[LAK on r2SCAN geometries] amorphous InGaZnO4 of low density (5.53 g/cm³), O atom (bonded to 1 In and 2 Ga at 1.88 to 2.04 Å), defect-free, quenched sample 6 (remark: such values missed their lab check; a learned potential made the glass): C_Q(¹⁷O) = 5.73 MHz